DFT results

## Hf(NH3)I on Hf/N-terminated HfN(100)
rev-vdW-DF2 results
shortest bond from adsorbate Hf to surface N: 2.10 Å
shortest bond from adsorbate Hf to surface Hf: 3.07 Å
shortest bond from adsorbate I to surface Hf: 3.06 Å
Hf-I bond length within the adsorbate: 2.90 Å
Hf-N bond length within the adsorbate: 2.37 Å
N-H bond length within the adsorbate: 1.03 Å